DFT results

(001)-oriented anatase TiO2 after surface hydroxylation (4.7 × 10¹⁴ terminal OH groups/cm²), F atom (bonded to Xe, and to Ti of the surface) of intact adsorbed XeF2, areal coverage of 0.78 per square nanometer / r2SCAN ΔSCF on r2SCAN+rVV10 geometries (remark: not checked against measurements; the real surface's full reconstruction is left out; at best metastable, as a reacted form is lower; less sure, as electrons probably drifted into a level that the hole pulls down) / ΔBE(F 1s) vs. F bonded to Xe in XeF2(g): -0.68 eV / final-state term of ΔBE(F 1s) vs. gas-phase XeF2 (reference F bonded to Xe): -1.73 eV